Computed values

[PBE+D3(BJ)] ordered Sn0.5Si0.5O2 (100) (No. 31), 4.5 Å film (remark: doubtful: the cell's symmetry or starting geometry may have kept it from a lower structure): CBM depth below vacuum = 6.89 eV
[PET-OMAD-S (machine-learned potential)] lonsdaleite-type tin (0001), 18.9 Å film, hydrogen-capped: γ (relative to bulk and molecular H2) = 0.412 J m-2
[DFT (PBE)] sodium orthoantimonate (No. 13): ΔE_f = -1.67 eV per atom [observed: Na3SbO4 (phase not stated): formation enthalpy = -352 kcal/mol (298 K)]
[RPBE] MgCd2Te3 (P3m1), (11-20) surface, 9.3 Å film: IP = 5.42 eV